{"formula": "rhombohedral Mn2Se3", "sg": "#148", "xc": "PBEsol+DMFT", "long-time d-shell moment in the paramagnet (maximum over sites) [μ_B]": 3.831, "instantaneous d-shell moment (maximum over sites) [μ_B]": 3.999}
{"formula": "trigonal HfTi2Te6", "sg": "#162", "case": "P-31m ordered phase, 67% dissimilar pairs", "xc": "PBEsol+DMFT", "long-time d-shell moment in the paramagnet (maximum over sites) [μ_B]": 0.118, "instantaneous d-shell moment (maximum over sites) [μ_B]": 1.534, "ratio of the quasiparticle effective mass to the band mass": 1.125}
{"formula": "orthorhombic TiReAs2", "sg": "#26", "xc": "PBEsol+DMFT", "long-time d-shell moment in the paramagnet (maximum over sites) [μ_B]": 0.116, "instantaneous d-shell moment (maximum over sites) [μ_B]": 1.612, "ratio of the quasiparticle effective mass to the band mass": 1.077}
{"formula": "Cr2Au3Cu", "sg": "P4/mmm", "case": "on the lattice of Cr2Co3Cu", "xc": "PBEsol+DMFT", "long-time d-shell moment in the paramagnet (maximum over sites) [μ_B]": 0.602, "instantaneous d-shell moment (maximum over sites) [μ_B]": 2.068, "ratio of the quasiparticle effective mass to the band mass": 1.476}
{"formula": "tetragonal CrMoN2", "sg": "#123", "case": "pressurized to 3 GPa", "xc": "PBEsol+DMFT", "long-time d-shell moment in the paramagnet (maximum over sites) [μ_B]": 2.203, "instantaneous d-shell moment (maximum over sites) [μ_B]": 2.703}
{"formula": "tetragonal Co4Al3Si", "sg": "#123", "case": "pressurized to 2.5 GPa", "xc": "PBEsol+DMFT", "long-time d-shell moment in the paramagnet (maximum over sites) [μ_B]": 0.246, "instantaneous d-shell moment (maximum over sites) [μ_B]": 1.321, "ratio of the quasiparticle effective mass to the band mass": 1.480}
{"formula": "tetragonal TiIr2Ni", "sg": "#119", "case": "in the TiCo2Ni lattice", "xc": "PBEsol+DMFT", "long-time d-shell moment in the paramagnet (maximum over sites) [μ_B]": 0.087, "instantaneous d-shell moment (maximum over sites) [μ_B]": 1.588, "ratio of the quasiparticle effective mass to the band mass": 1.094}
{"formula": "orthorhombic MoW2Al6", "sg": "#21", "case": "pressurized to 6 GPa", "xc": "PBEsol+DMFT", "long-time d-shell moment in the paramagnet (maximum over sites) [μ_B]": 0.194, "instantaneous d-shell moment (maximum over sites) [μ_B]": 1.762, "ratio of the quasiparticle effective mass to the band mass": 1.042}
{"formula": "orthorhombic Mn3Al2Sn", "sg": "#65", "xc": "PBEsol+DMFT", "long-time d-shell moment in the paramagnet (maximum over sites) [μ_B]": 2.471, "instantaneous d-shell moment (maximum over sites) [μ_B]": 2.893}
{"formula": "CoPt7", "sg": "I4/mmm", "xc": "PBEsol+DMFT", "long-time d-shell moment in the paramagnet (maximum over sites) [μ_B]": 1.786, "instantaneous d-shell moment (maximum over sites) [μ_B]": 2.000, "ratio of the quasiparticle effective mass to the band mass": 2.463}
{"formula": "trigonal IrCoCu2Al6", "sg": "#156", "case": "+6.75% shear, axes [0001] and [1-100]", "xc": "PBEsol+DMFT", "long-time d-shell moment in the paramagnet (maximum over sites) [μ_B]": 0.083, "instantaneous d-shell moment (maximum over sites) [μ_B]": 1.304, "ratio of the quasiparticle effective mass to the band mass": 1.088}
{"formula": "CuGeO3", "sg": "P21/c", "xc": "PBEsol+DMFT", "long-time d-shell moment in the paramagnet (maximum over sites) [μ_B]": 0.885, "instantaneous d-shell moment (maximum over sites) [μ_B]": 0.956}
{"formula": "NbRu4Al3", "sg": "Cmmm", "xc": "PBEsol+DMFT", "long-time d-shell moment in the paramagnet (maximum over sites) [μ_B]": 0.056, "instantaneous d-shell moment (maximum over sites) [μ_B]": 1.664, "ratio of the quasiparticle effective mass to the band mass": 1.130}
{"formula": "cubic Ti6Ga2S", "sg": "#225", "xc": "PBEsol+DMFT", "long-time d-shell moment in the paramagnet (maximum over sites) [μ_B]": 0.118, "instantaneous d-shell moment (maximum over sites) [μ_B]": 1.652}
{"formula": "orthorhombic RhAsS", "sg": "#31", "xc": "PBEsol+DMFT", "long-time d-shell moment in the paramagnet (maximum over sites) [μ_B]": 0.000, "instantaneous d-shell moment (maximum over sites) [μ_B]": 1.178}
{"formula": "PtMoO4", "sg": "P2/c", "xc": "PBEsol+DMFT", "long-time d-shell moment in the paramagnet (maximum over sites) [μ_B]": 0.287, "instantaneous d-shell moment (maximum over sites) [μ_B]": 1.655, "ratio of the quasiparticle effective mass to the band mass": 1.208}
{"formula": "orthorhombic Y3Ni4As4", "sg": "#71", "xc": "PBEsol+DMFT", "long-time d-shell moment in the paramagnet (maximum over sites) [μ_B]": 0.094, "instantaneous d-shell moment (maximum over sites) [μ_B]": 0.976, "ratio of the quasiparticle effective mass to the band mass": 1.184}
{"formula": "orthorhombic CoPt5", "sg": "#38", "xc": "PBEsol+DMFT", "long-time d-shell moment in the paramagnet (maximum over sites) [μ_B]": 1.751, "instantaneous d-shell moment (maximum over sites) [μ_B]": 1.977}
{"formula": "FePt6Ni", "sg": "P4/mmm", "case": "+4.5% biaxial strain in the (001) plane, other dimensions held", "xc": "PBEsol+DMFT", "long-time d-shell moment in the paramagnet (maximum over sites) [μ_B]": 2.853, "instantaneous d-shell moment (maximum over sites) [μ_B]": 2.991}
{"formula": "rhombohedral CoAgAu5", "sg": "#160", "xc": "PBEsol+DMFT", "long-time d-shell moment in the paramagnet (maximum over sites) [μ_B]": 1.838, "instantaneous d-shell moment (maximum over sites) [μ_B]": 1.951}
{"formula": "tetragonal ZrNbV2N4", "sg": "#123", "xc": "PBEsol+DMFT", "long-time d-shell moment in the paramagnet (maximum over sites) [μ_B]": 2.326, "instantaneous d-shell moment (maximum over sites) [μ_B]": 2.631}
{"formula": "B2 MnPd", "sg": "#221", "case": "-3% (111) biaxial strain, out-of-plane dimension fixed", "xc": "PBEsol+DMFT", "remark": "not the ground state", "long-time d-shell moment in the paramagnet (maximum over sites) [μ_B]": 3.853, "instantaneous d-shell moment (maximum over sites) [μ_B]": 3.945}
{"formula": "orthorhombic CaTi2O4", "sg": "#63", "case": "+0.5% (001) biaxial strain", "xc": "PBEsol+DMFT", "long-time d-shell moment in the paramagnet (maximum over sites) [μ_B]": 0.229, "instantaneous d-shell moment (maximum over sites) [μ_B]": 1.334, "ratio of the quasiparticle effective mass to the band mass": 1.447}
{"formula": "orthorhombic Au4MnNiGe2S8", "sg": "#38", "xc": "PBEsol+DMFT", "long-time d-shell moment in the paramagnet (maximum over sites) [μ_B]": 4.395, "instantaneous d-shell moment (maximum over sites) [μ_B]": 4.449}